Simulation summary

We ran LDA on KHBrI in P1 and found that its average volume per atom is 34 A^3/atom. We ran BLYP on Mg3SeO2 in Cmc21 (remark: doubtful: it includes the strain energy of another functional's geometry) and found that its E_f is -2.3 eV/atom. We ran HSE06 on NiAg3 in C2/m (remark: doubtful) and found that its average volume per atom is 16 A^3/atom. When Zr4ZnGa in I422 is calculated with r²SCAN, the unit cell dimension a is 6.936 Å, the lattice constant c is 5.021 Å, the crystallographic density Dx is 6.874 g/cm^3, the average nearest-neighbor distance is 2.781 Å and the average distance from Zn to its 2 nearest neighbors is 2.511 Å. When Sc2SiTe in R3m is calculated with PBEsol, the θD from elastic constants is 320.8 K. When WPtNi in P4/nmm is calculated with GAM, the average volume per atom is 14 A^3/atom. When MgGa2Se4 in P-42m is calculated with PET-OMAD-S+D3(BJ) (machine-learned potential), the Hill-averaged shear modulus GH is 22.61 GPa, the Hill Young's modulus EH is 58.02 GPa, the elastic stiffness coefficient c11 is 69.03 GPa, the elastic stiffness coefficient c12 is 47.35 GPa, the elastic stiffness coefficient c13 is 30.62 GPa and the elastic stiffness coefficient c33 is 54.95 GPa. We ran PBEsol+SOC on CoPtF6 in R-3 (under biaxial strain of -1.6% in the (10-10) plane) and found that its magnetic moment per atom is 0.4 μB/atom.